Computed values

Q: What does r2SCAN give for Ta-for-Ru substitution at the Σ5 (310)[001] symmetric tilt grain boundary in RuAl of CsCl type (solute at the Ru site with the most free volume, 1 atom per 0.84 nm²) (remark: not checked against measurements)?
A: The segregation energy from a substitutional site in bulk RuAl (negative if bound) is -1.32 eV.